Formula & Space group & System & Method & Remark & Top optical phonon [cm⁻¹] \\
\hline
Pb2BiI & R-3m & - & MACE-MPA-0 (machine-learned potential) & without LO-TO splitting & 76 \\
Mg2TiCd & P4/mmm & - & SG4 & without LO-TO splitting & 296 \\
ScTiCoZn & P4mm & - & MACE-MPA-0 (machine-learned potential) & without LO-TO splitting & 212 \\
SrZn2F6 & C2/m & - & SevenNet-0 (machine-learned potential) & without LO-TO splitting & 441 \\
Pd2Ir3Ni2 & R3m & - & SevenNet-0 (machine-learned potential) & without LO-TO splitting & 226 \\
InMn2Rh3 & P4/mmm & - & PET-OMat-S (machine-learned potential) & without LO-TO splitting & 258 \\
ordered Mg0.2Cd0.8Te & R3m & - & SevenNet-l3i5+D3(BJ) (machine-learned potential) & without LO-TO splitting & 255 \\
Sr4CaCd & P4/mmm & - & HSE & without LO-TO splitting & 127 \\
C2H14F4O5TeZr & P-1 & - & rVV10 & without LO-TO splitting & 3466 \\
SiSn & F-43m & - & PET-OMat-S (machine-learned potential) & without LO-TO splitting & 337 \\
AuGaTe2 & I-42d & - & PET-OMAD-S+D3(BJ) (machine-learned potential) & without LO-TO splitting & 207 \\
Mg2LaAu2Ga2 & R-3m & - & PET-MAD-S 1.6 (machine-learned potential) & without LO-TO splitting & 254 \\
C4H5BrIN3 & P-1 & - & rVV10 & without LO-TO splitting & 3395 \\
C2H8CdI2N4Te2 & P21/c & - & SevenNet-l3i5+D3(BJ) (machine-learned potential) & without LO-TO splitting & 3487 \\
Ta7Ag6 & R-3m & - & PET-OMAD-S (machine-learned potential) & without LO-TO splitting & 329 \\
HfZrO2Se2 & Pmm2 & at a pressure of 5 GPa & GGA-PBEsol & without LO-TO splitting & 533 \\